Calculated properties

DFT-r2SCAN predicts that Fe₄As₃PSe₄ (P1̄, No. 2) (P1̄ atomic arrangement with 50% mixed pairs) has a me* of 2.21 m_e.

DFT-r2SCAN predicts that Mg₄Bi₂O (magnesium bismuth oxide) (I4/mmm, No. 139) (remark: doubtful: the gap is so narrow that the bands may be inverted) has a me* of 0.23 m_e.

mBJ predicts that PbSnMgTe₃ (lead tin magnesium telluride) (C2/m, No. 12) (C2 atomic arrangement with 57% mixed pairs) has a me* of 0.28 m_e.

DFT-r2SCAN predicts that SnGeSi₄N₈ (I4̄, No. 82) has a me* of 0.43 m_e.

DFT-r2SCAN predicts that NaSr₂Pb₂B₃N₆ (Fmmm, No. 69) has a me* of 0.48 m_e.

DFT-r2SCAN predicts that 6H-SiC (P6₃mc, No. 186) ([112̄0]–[11̄00] shear strain: +3.6%) has a me* of 0.47 m_e. When unstrained SiC (6H, P63mc) is measured, the electron mass is 0.69 m_e.

HSE03 gives NaS (sodium sulfide) (Cmce, No. 64) a me* of 0.58 m_e.

DFT-r2SCAN gives Cs₃AuGe₄ (cesium gold germanide) (Pmmn, No. 59) (ε_biax = +2.4% in the (001) plane) a me* of 0.70 m_e.

DFT-PBEsol predicts that Ga3N2P (Cmc21) has a me* of 0.15 m_e.

DFT-HSE06 predicts that BaNb₆O₁₆ (barium niobium oxide) (Amm2, No. 38) has a me* of 0.64 m_e.

rVV10 predicts that C₆H₈Br₂N₂Ni (P2/c, No. 13) (cell parameters taken from C₆H₈Cl₂N₂Ni) has a me* of 1.66 m_e.

DFT (LDA) predicts that K₄NaLiB₂P₄ (Cm, No. 8) (pressurized to 1 GPa) has a me* of 0.86 m_e.